Simulation summary

## W(110) with its terrace covered by 3.5 Cl per nm², etch step *WCl3 + *Cl → WCl4(g) (the W is an adatom, and takes Cl from the terrace), 1.13 nm² cell
transition-state theory on r²SCAN+rVV10 results
remark: not checked against measurements; a higher saddle may lie on the way; the products lie above the transition state
log10[k(25 °C)/s⁻¹] for crossing the barrier: 1.9
log10[k(250 °C)/s⁻¹] for crossing the barrier: 6.7
log10[k(600 °C)/s⁻¹] for crossing the barrier: 9.2

## adsorbate-free Si(001)-(2×1) strained biaxially by +1.5% in the surface plane, reaction Ge (adatom) + Si (top layer) → Ge (top layer) + Si (adatom) (an adatom's exchange into the top layer), 2.44 nm² cell
transition-state theory on rev-vdW-DF2//r²SCAN+rVV10 results
remark: not checked against measurements; a bare dimer is flat rather than buckled in some state; a spin crossing wasn't calculated; its electronic state is in doubt; on this stretched face a flat dimer may be lower
log10[k(400 °C)/s⁻¹], starting from an intermediate: 5.1
log10[k(600 °C)/s⁻¹], starting from an intermediate: 6.9
log10[k(800 °C)/s⁻¹], starting from an intermediate: 8.1
log10[k(1000 °C)/s⁻¹], starting from an intermediate: 8.9

## biaxially strained (+1.5%) GaN(0001) with H termination outside the reaction site, reaction NH2* + H* → NH3(g) (recombinative desorption) at two neighbouring top atoms (Ga-NH2 and Ga-H), H on three top atoms in four, 1.08 nm² cell
transition-state theory on r²SCAN+rVV10 results
remark: this method missed its lab check on barriers; the products lie above the transition state
lg(k/s⁻¹) at 700 °C: 6.0
lg(k/s⁻¹) at 900 °C: 7.2
lg(k/s⁻¹) at 1100 °C: 8.0

## otherwise clean Si(001)-2×1, with one P atom as the first atom's partner in its dimer, reaction H* + H* → H2(g) (recombinative desorption) at neighbouring atoms of two dimers in one row (Si-H and Si-H), 2.36 nm² cell
transition-state theory on r²SCAN+rVV10 results
remark: this method missed its lab check on barriers; a bare dimer is flat rather than buckled in some state
lg(k/s⁻¹) at 400 °C: -2.5
lg(k/s⁻¹) at 600 °C: 1.4
lg(k/s⁻¹) at 800 °C: 3.8
lg(k/s⁻¹) at 1000 °C: 5.4

## Cl-terminated Si(001)-(2×1) under +1.5% in-plane strain, reaction SiCl2(g) + Cl* → SiCl3* (insertion in a surface bond) at a surface Si atom, 2.44 nm² cell
transition-state theory on ωB97M-V//r²SCAN+rVV10 results
remark: not checked against measurements
log10 k (s⁻¹) for barrier crossing from the adsorbed state, 800 °C: 9.2

## amorphous SiO2 with 4.1 OH per nm², reaction O-H* + SiHCl3 → O-SiCl3* + H2 (first ligand exchange), 1.45 nm² cell
transition-state theory on HSE06-D3(BJ)//r²SCAN+rVV10 with a ωB97M-V cluster correction results
remark: r2SCAN+rVV10 missed its lab check on barriers; one patch of a glass that a learned potential made
log10 k for the surface reaction of the adsorbed reactant (k in s⁻¹, 300 °C): -0.6
log10 k for the surface reaction of the adsorbed reactant (k in s⁻¹, 400 °C): 1.2

## otherwise H-terminated Ge(001)-(2×1), reaction H2Se(g) → SeH* + H* (dissociative adsorption) at the two atoms of one dimer (bare Ge and bare Ge), 2.56 nm² cell
transition-state theory on rev-vdW-DF2//r²SCAN+rVV10 results
remark: r2SCAN+rVV10 missed its lab check on barriers
log10 k (s⁻¹) for barrier crossing from the adsorbed state, 300 °C: 11.1
log10 k (s⁻¹) for barrier crossing from the adsorbed state, 400 °C: 11.2
log10 k (s⁻¹) for barrier crossing from the adsorbed state, 500 °C: 11.2

## NH2/NH-terminated β-Si3N4(0001) (6.0 NH2 nm⁻², 6.0 NH nm⁻²), reaction N-H* + SiH2(NEt2)2 → N-SiH2(NEt2)* + HNEt2 (first ligand exchange), 1.50 nm² cell
transition-state theory on ωB97M-V//r²SCAN+rVV10 with a CCSD(T) cluster correction results
remark: r2SCAN+rVV10 missed its lab check on barriers
log10 k (s⁻¹) for barrier crossing from the adsorbed state, 100 °C: -4.9
log10 k (s⁻¹) for barrier crossing from the adsorbed state, 200 °C: -1.3
log10 k (s⁻¹) for barrier crossing from the adsorbed state, 300 °C: 0.9
log10 k (s⁻¹) for barrier crossing from the adsorbed state, 400 °C: 2.5

## Ru(0001) with its terrace covered by 8.9 F per nm², etch step *RuOF2 + *F → RuOF3(g) (the Ru is an adatom, and takes F from the terrace), 1.01 nm² cell
transition-state theory on RPBE//r²SCAN+rVV10 results
remark: not checked against measurements; the products lie above the transition state
log10[k(25 °C)/s⁻¹] for crossing the barrier: 5.5
log10[k(250 °C)/s⁻¹] for crossing the barrier: 8.8
log10[k(600 °C)/s⁻¹] for crossing the barrier: 10.6

## a-HfO2 surface, OH coverage 6.7 nm⁻², etch step HF(g) → F (on 1 Hf) + H (on 1 O) (HF splitting its H-F bond, starting over Hf and O), 1.19 nm² cell
transition-state theory on rev-vdW-DF2//r²SCAN+rVV10 results
remark: not checked against measurements; one patch of a glass that a learned potential made
log10 k (k in s⁻¹) at 25 °C, starting from the adsorbed state: 8.5
log10 k (k in s⁻¹) at 250 °C, starting from the adsorbed state: 10.1
log10 k (k in s⁻¹) at 600 °C, starting from the adsorbed state: 11.0

## NiAl(110) with 1.1 Br per nm² on its terrace, etch step *NiBr + *Br → NiBr2(g) (the Ni is an adatom, and takes Br from the terrace), 0.92 nm² cell
transition-state theory on r²SCAN+rVV10 results
remark: not checked against measurements; the products lie above the transition state
log10[k(25 °C)/s⁻¹] for crossing the barrier: 8.8
log10[k(250 °C)/s⁻¹] for crossing the barrier: 10.4
log10[k(600 °C)/s⁻¹] for crossing the barrier: 11.3

## InP(100)-(2×2), ending in P dimers with one H each, etch step *In + *PH + HF(g) + NH3(g) → *In-F + *PH-H + NH3(g) (HF splitting its H-F bond over In and PH, with NH3 as the proton's relay), 1.39 nm² cell
transition-state theory on r²SCAN+rVV10 results
remark: not checked against measurements
log10 k (k in s⁻¹) at 25 °C, starting from the adsorbed state: 1.0
log10 k (k in s⁻¹) at 250 °C, starting from the adsorbed state: 5.8
log10 k (k in s⁻¹) at 600 °C, starting from the adsorbed state: 8.4

## hydroxylated α-Al2O3 substrate, (0001) face, bridging OH site density 15.3 nm⁻², reaction O-H* + O-InMe2* → (O)2InMe* + CH4 (later ligand exchange; following O-H* + InMe3 → O-InMe2* + CH4; the grafted In is bonded to one O and one OH of the surface), 1.37 nm² cell
transition-state theory on ωB97M-V//r²SCAN+rVV10 results
remark: r2SCAN+rVV10 missed its lab check on barriers
lg(k/s⁻¹) at 100 °C: -0.4
lg(k/s⁻¹) at 200 °C: 2.4
lg(k/s⁻¹) at 300 °C: 4.2
lg(k/s⁻¹) at 400 °C: 5.5

## clean silicon (001) surface with a 2×1 reconstruction, reaction GeH4(g) → GeH3* + H* (dissociative adsorption; GeH3 goes to the C atom and H to the Si atom) at the two atoms of one dimer (bare Si and bare C), 2.36 nm² cell
transition-state theory on rev-vdW-DF2//r²SCAN+rVV10 results
remark: r2SCAN+rVV10 missed its lab check on barriers
log10 k (s⁻¹) for barrier crossing from the adsorbed state, 800 °C: 9.6
log10 k (s⁻¹) for barrier crossing from the adsorbed state, 1000 °C: 9.9

## Ag(111) with its terrace covered by 3.5 F per nm², etch step *AgF + *F → AgF2(g) (the Ag is an adatom, and takes F from the terrace), 1.15 nm² cell
transition-state theory on r²SCAN+rVV10 results
remark: not checked against measurements; a lower path may exist; the products lie above the transition state
log10[k(25 °C)/s⁻¹] for crossing the barrier: 10.8
log10[k(250 °C)/s⁻¹] for crossing the barrier: 11.5
log10[k(600 °C)/s⁻¹] for crossing the barrier: 12.0

## otherwise clean GaAs(001) with the β2(2×4) reconstruction, reaction Cl* + H* → HCl(g) (recombinative desorption) at a threefold atom at the trench's edge and the dimer atom that it bears (Ga-Cl and As-H), 2.55 nm² cell
transition-state theory on rev-vdW-DF2//r²SCAN+rVV10 results
remark: r2SCAN+rVV10 missed its lab check on barriers; the products lie above the transition state
lg(k/s⁻¹) at 400 °C: 5.3
lg(k/s⁻¹) at 550 °C: 6.7
lg(k/s⁻¹) at 700 °C: 7.7

## amorphous InGaZnO4 with 6.9 OH per nm², reaction O-H* + Si(OEt)4 → O-Si(OEt)3* + EtOH (first ligand exchange), 1.16 nm² cell
transition-state theory on ωB97M-V//r²SCAN+rVV10 results
remark: r2SCAN+rVV10 missed its lab check on barriers; a more strongly bound state lies off this path; one patch of a glass that a learned potential made
log10 k (s⁻¹) for barrier crossing from the adsorbed state, 100 °C: 3.1
log10 k (s⁻¹) for barrier crossing from the adsorbed state, 200 °C: 4.9
log10 k (s⁻¹) for barrier crossing from the adsorbed state, 300 °C: 6.2
log10 k (s⁻¹) for barrier crossing from the adsorbed state, 400 °C: 7.0

## Cu(111) with its terrace covered by 1.1 Cl per nm², etch step *Cu + *Cl → CuCl(g) (the Cu is an adatom, and takes Cl from the terrace), 0.88 nm² cell
transition-state theory on RPBE//r²SCAN+rVV10 results
remark: not checked against measurements; a higher saddle may lie on the way; the products lie above the transition state
log10[k(25 °C)/s⁻¹] for crossing the barrier: 11.0
log10[k(250 °C)/s⁻¹] for crossing the barrier: 11.6
log10[k(600 °C)/s⁻¹] for crossing the barrier: 11.9

## pristine Rh(111) surface, reaction BCl3 → BCl2* + Cl* (dissociative adsorption), 0.99 nm² cell
transition-state theory on r²SCAN+rVV10 results
remark: this method missed its lab check on barriers; r2SCAN+rVV10's magnetism here may be an artefact
log10 k (s⁻¹) for barrier crossing from the adsorbed state, 100 °C: 11.9

## AlN(0001), with NH2 on three in four of the top Al atoms and NH3 on the rest, etch step *Al + *NH2 + HF(g) + NH3(g) → *Al-F + NH3(g) + NH3(g) (HF turning NH2 into NH3, with NH3 as the proton's relay), 1.00 nm² cell
transition-state theory on HSE06-D3(BJ)//r²SCAN+rVV10 results
remark: not checked against measurements; the polar slab has an unscreened field
log₁₀ of the surface reaction rate constant k (s⁻¹) from the adsorbed state at 25 °C: -15.1
log₁₀ of the surface reaction rate constant k (s⁻¹) from the adsorbed state at 250 °C: -3.6
log₁₀ of the surface reaction rate constant k (s⁻¹) from the adsorbed state at 600 °C: 2.5